Computed values

Q: What does rev-vdW-DF2 give for the band of the umbrella of CH3 bonded to C (one mode per cell) at the reacting site after the step Si-H* + Si(nPr)Cl3 → Si-Si(nPr)Cl2* + HCl on (2×1)-reconstructed Si(100) surface with each dimer atom capped by a single H (in-plane cell area of 1.2 nm²) (remark: the product may have lower forms)?
A: The harmonic vibrational frequency is 1358 cm⁻¹.

Task: estimate the rev-vdW-DF2 result for the band of the antisymmetric N-H stretch of weakly hydrogen-bonded NH2 bonded to Si (3 modes per cell) at the reacting site before the step N-H* + Hf(NEtMe)4 → N-Hf(NEtMe)3* + HNEtMe on alpha-cristobalite SiO2 (101) surface carrying 4.9 × 10¹⁴ NH2/cm² (in-plane cell area of 1.6 nm²) (remark: such values missed their lab check in r2SCAN+rVV10; one of several forms of this termination).
Answer: harmonic freq. (intensity-weighted avg.) 3491 cm⁻¹

Q: What does r²SCAN give for the C_Si–C_Si center in beta-Si3N4 (charge -2, Cs symmetry, local vibrational mode: the 2nd highest of 3 found about its light atoms, in a phonon gap) (remark: its lab check passed, but had no case like this; further local modes may be missing)?
A: The harmonic frequency is 789 cm⁻¹, the ω_harm (84-site cell, 1 k-point) is 780 cm⁻¹ and the wavenumber ν̃ in the harmonic approximation with both defect C atoms labelled with C-13 instead of C-12 is 781 cm⁻¹.

Task: estimate the PBEsol result for the band of the C-H stretch of CH3 bonded to N (the highest in wavenumber of 3 such; one mode per cell) at the reacting site after the step SiMe3(NMe2) → SiMe3* + NMe2* on bare monoclinic HfO2(-111) (1.3 nm² cell) (remark: such values missed their lab check in r2SCAN+rVV10; the product may have lower forms).
Answer: harmonic vibrational frequency 3068 cm⁻¹